Computed values

Calculations on Al on Zr's site next to interstitial H in HfZrO4 (Pc) (net spin 1 μB at charge +1 and 0 μB at charge 0) with DD-r²SCAN (remark: the same atoms are lower as another defect; the host also self-traps holes; from an extrapolated curve; such barriers missed their lab check, and real ones can be far lower) yield a height of the crossing point above the initial-state minimum in the configuration coordinate diagram, hole capture at q = 0 of 0.04 eV and an activation barrier for capture of a hole at charge 0, Marcus model of 0.04 eV.
With r²SCAN molecular dynamics, we obtain for the recoil ejection of Hf from the surface of fluorinated monoclinic HfO2(001) with 7.6 bridging F per nm² (kick 25° from the outward normal at a random open azimuth to the Hf atom, which has 4 Hf-O and 2 Hf-F bonds to the surface and lies 1.13 Å below the highest atom, 1.06 nm² cell at 0 K, one trajectory after a recoil of 30.67 eV, the departing fragment being the kicked atoms with any ligands that hung on them, less any that have broken away) (remark: may be off, as the trajectory didn't conserve energy well) a restoring (binding) force on the ejecting fragment at 93.23 fs of 0.73 eV/Å, a restoring (binding) force on the ejecting fragment at 114.64 fs of -0.09 eV/Å, a restoring (binding) force on the ejecting fragment at 135.53 fs of 4.98 eV/Å, a restoring (binding) force on the ejecting fragment at 160.53 fs of 2.55 eV/Å, a restoring (binding) force on the ejecting fragment at 192.58 fs of 0.53 eV/Å and a restoring (binding) force on the ejecting fragment at 231.05 fs of 6.99 eV/Å.
With rev-vdW-DF2, we obtain for atomic O adsorbed on Ru(0001) precovered with 3.1 Me-amd per nm² (1.59 nm² cell, Me-amd: N,N'-dimethylacetamidinate) (remark: this method missed its lab check on clean surfaces) a formation energy w.r.t. H2O(g) + H2(g) of -0.59 eV.
Calculations on a Mg atom (in C5H5Mg; bonded to 5 C, and to 3 O of the surface) of the adsorbed product of the step O-H* + MgCp2 → O-Mg(C5H5)* + CpH on hydroxylated β-Ga2O3(010) (5.8 terminal OH/nm², 5.8 bridging OH/nm²) (coverage = 0.73/nm2) with PBEsol ΔSCF on r²SCAN+rVV10 geometries (remark: not checked against measurements; the product may have lower forms) yield a Mg 2p3/2 binding energy shift with respect to the Mg atom bonded to 10 C in MgCp2 vapour of -1.45 eV.
With rev-vdW-DF2, we obtain for an ordered monolayer of C6H6O (R-OH → RO* + H*, R = phenyl, H* on a surface anion) on bare tetragonal SrTiO3(001), TiO2-ended (2.2 molecules per nm², 2 per cell) (remark: this kind of calculation missed its lab check; such changes were mostly too negative) a vacuum level shift ΔE_vac on coating, excluding band bending of 0.10 eV.
With rev-vdW-DF2, we obtain for Si adsorbed on Cu(110) (Si coverage 1.8 atoms/nm², lowest-energy site) a Si height above the topmost atoms of the clean surface of 1.07 Å, a nearest-neighbor Si–Cu distance of 2.38 Å and a net Bader charge of Si of 0.14 e.
With HSE06 ΔSCF on r²SCAN+rVV10 geometries, we obtain for a C atom (bonded to 3 H and In; one of 3 alike) of intact adsorbed InMe3 on α-quartz SiO2(10-10) bearing 7.6 vicinal Si-OH per nm² (coverage = 0.76/nm2) (remark: not checked against measurements) a C 1s binding energy shift with respect to C bound to 3 H and one In in gaseous trimethylindium of -0.40 eV.
Calculations on substitutional Ti (TiC) in diamond (C) (total spin moment of 0 μB in the 0 charge state and 1 μB in the -1 charge state) with HISS (remark: such values missed their lab check) yield a vertical optical emission energy, conduction band to defect, charge 0 before capture of 0.79 eV, a vertical photoionization energy for electron emission from charge state -1 of 1.67 eV, a vertical emission energy for radiative capture of a hole by the defect in charge state -1 of 4.35 eV and an E_opt (vertical), hole photoionization to the valence band from charge 0 of 5.23 eV.
Calculations on an orthorhombic (Pca2_1) Hf0.5Zr0.5O2(001) ferroelectric capacitor with Ta-terminated TaN(111) electrodes at zero bias (8 cation planes thick, ordered alloy, rock-salt TaN strained to fit the film, abrupt single-domain model, polarization counted from cubic fluorite, with 1 O added for each outermost cation at its top interface, polarized away from the top interface) with HSE06 band edges on the r²SCAN+rVV10 line-up (remark: this method missed its lab check) yield an electron injection barrier at the electrode from which the polarization points away of 1.31 eV, a Φn (P pointing toward the interface) of 2.23 eV, a depth of the valence-band maximum below the electrode Fermi level (P away from the interface) of 4.48 eV and a Φp (P pointing toward the interface) of 3.56 eV.
With r2SCAN, we obtain for one additional C atom incorporated in an amorphous Ti35Si22N43 matrix (1.85, 1.85, 1.86 and 1.88 Å from four nearby silicon atoms, at one cell's lowest-energy site) (remark: a most stable site has a host atom moved to another place, and a lower one may have been missed; a learned potential made the glass) a net Bader charge of the carbon atom of -2.75 e, an estimated carbon partial volume v_C of 5.2 Å³, a ΔM on C incorporation of -2.04 μ_B and a maximum host-atom displacement d_max (found for nitrogen) of 3.21 Å.
With HSE06-D3(BJ) on r²SCAN+rVV10 geometries, we obtain for a bilayer of boron phosphide on WSSe (S-W-Se from the bottom) in AbA Bc stacking (atomic planes listed from the bottom, A/B/C for anions, layers strained to share one in-plane unit cell) (remark: not checked against measurements) a Δφ (electrostatic potential in vacuum, above minus below) of 828.6 mV.
Calculations on an ordered monolayer of the carboxylic acid C13H23F3O2 (R-COOH → RCOO* + H*, R = 12,12,12-trifluorododecyl, H* on a surface anion) on unmodified AlN (10-10) surface (molecular coverage 3.24 nm⁻², 1 per periodic cell) with rev-vdW-DF2 (remark: this kind of calculation missed its lab check; such tilts were far too large) yield an angle between the chain axis and the surface normal of 52 degrees.
Calculations on a defect pair of a Ga-for-Sn substitution and a Ga-for-Sn substitution (GaSn–GaSn) in rutile SnO2 (P4_2/mnm) (charge -1, spin 1/2, about Cs symmetry, nucleus: Sn with 6 O at 2.06 to 2.09 Å, 4.76 Å from the atom with the most spin, mean of 2 alike) with DD-PBE0 on HSE06 geometries yield a Voronoi spin population of the atom of 0.000 electrons.
Calculations on an O atom (bonded to 2 Ga and 1 Zn; 3.19 Å from the defect) at an O vacancy (charge +2; the missing O was bonded to 2 Ga and 1 Zn; nearest metals Ga at 1.7 Å, Ga at 2.3 Å, Zn at 2.5 Å, Ga at 3.4 Å and Zn at 3.7 Å) in amorphous indium gallium zinc oxide with an atomic ratio of In:Ga:Zn = 2:3:1 with HSE06 on r²SCAN geometries (remark: such values missed their lab check; a learned potential made the glass; includes a lasting rearrangement of the glass) yield an electric quadrupole coupling constant C_Q of the O-17 nucleus of 6.03 MHz.
Calculations on a Hf atom (bonded to 5 O at 1.96 to 2.07 Å; 2.3 Å from the defect's centre; 2.1 Å into the amorphous HfO2 from the interface) at an O vacancy with added 2 H (charge +4; at the interface) in a stack of a-HfO2/a-In3GaZn2O8 stack with r²SCAN ΔSCF on HSE06 geometries (remark: atoms' shifts narrowly missed their lab check; one small model of the interface; includes a wider rearrangement of the stack; the passivant doesn't stay bonded at the defect; the frozen core made Hf's shifts 21% too large in test molecules) yield a ΔEB(Hf 4f) relative to the same atom in the defect-free system of 0.91 eV.
With harmonic transition-state theory on rev-vdW-DF2, we obtain for the elementary step MoO2I2* + H* → MoO2I* + HI* on Mo(111) (remark: this method missed its lab check on barriers; a bond is so stretched that an adsorbate may be little more than its pieces; no saddle, and the path may rise further) a base-10 logarithm of the per-site forward rate constant in s⁻¹ at 200 °C and unit coverages of -10.8, a base-10 logarithm of the per-site forward rate constant in s⁻¹ at 300 °C and unit coverages of -6.5 and a base-10 logarithm of the per-site forward rate constant in s⁻¹ at 400 °C and unit coverages of -3.5.